DFT results

GGA-PBEsol predicts that Li8PbO6 (octalithium plumbate) (R-3) (uniaxially strained by -0.8% along [0001]) has a strain energy of 0.346 meV/atom and an axial stress under uniaxial loading (tensile positive) of -1.148 GPa.